DFT results

Formula  Space group  Case  Theory  Remark  Result
Sc-Ti-Rh compound ScTiRh  P6̄2m, hexagonal  -  OFR2  -  ΔH_f -0.6 eV/atom
YAu₂Ge₂ (yttrium gold germanide)  I4/mmm, tetragonal  pressure: 3 GPa  HSE06  -  theoretical electronic band gap 0.0 eV
β-GaN  -  under biaxial strain of +2.4% in the (110) plane, other dimensions fixed  PET-OMAD-S (machine-learned potential)  -  strain energy per atom 17.06 meV/atom; mean in-plane stress σ_∥ (positive = tensile) 9.480 GPa
RhPtCu₂Te₈ (rhodium platinum copper telluride)  C2/m, monoclinic  -  PBEsol  -  compression modulus 51 GPa
Pt3S4TeSe  Cm  -  r2SCAN+D3(BJ)  -  mean bond length at the Te site for 3-fold coordination 2.626 Å; mean bond length at the Se site for 3-fold coordination 2.515 Å
Ca3N2  C2/m  -  PBEsol  without LO-TO splitting  highest optical phonon frequency at Γ 529 cm-1
V₃GaO₆ (vanadium gallium oxide)  R3, rhombohedral  at the lattice parameters of ScV₃O₆  r2SCAN  -  minimum optical phonon frequency ω_min at the Γ point (imaginary modes negative) -603.7 cm-1
Cu₂AuPSe₄  I4̄2m, tetragonal  -  PET-MAD-S 1.6+D3(BJ) (machine-learned potential)  without LO-TO splitting  highest optical phonon frequency at Γ 357 cm-1